1. AlB2-type CaGa2, r2SCAN structure: LAK (remark: the lattice has imaginary phonons at 295 K in one or more functionals) mean Fermi velocity 6.86 ×10⁵ m/s
2. baddeleyite-type hafnium(IV) oxide, Hf-site Ti (TiHf), charge -2, spin 1, about C1 symmetry, nucleus: Hf with 7 O at 1.97 to 2.29 Å, 3.92 Å from the atom with the most spin: HSE06 hybrid DFT (remark: hardly checked against measurements for such a metal; the isotropic part lacks core polarization) principal ¹⁷⁷Hf hyperfine value (smallest in size) 1.83 MHz, principal ¹⁷⁷Hf hyperfine value (middle in size) 2.19 MHz, principal ¹⁷⁷Hf hyperfine value (largest in size) 2.34 MHz
3. Ta on the Ga site at the 180° domain boundary on the (10-10) plane in wurtzite GaN, the zigzag inversion boundary IDB*, charge +2, one defect per 99 Å² of wall, wall moving held flat: PBEsol on r²SCAN+rVV10 geometries (remark: not checked against measurements; uncorrected for its images' field, which can attract the wall) barrier for the wall to step through the defect (easier direction) 2.570 eV, barrier for the wall to step through the defect (harder direction) 2.770 eV, highest overall climb for the wall to pass the defect (easier direction) 3.504 eV, highest overall climb for the wall to pass the defect (harder direction) 3.552 eV
4. Al2Y (#227), vacancy-mediated Y self-diffusion jump, 3.4 Å jump with fractional vector -0.25, 0.25, 0.25: r2SCAN meta-GGA (remark: not checked against measurements) energy barrier 0.67 eV